At the HSE06 level, orthorhombic ordered BeTe₀.₅S₀.₅ in Pna2₁ shows a computed least direct gap of 3.66 eV.
At the HSE06 level, ilmenite-type LiTaO3 in R-3 shows a computed least direct gap of 6.11 eV. In the lab, LiTaO3 (R3c) shows a smallest direct gap of 4.9 eV (298 K).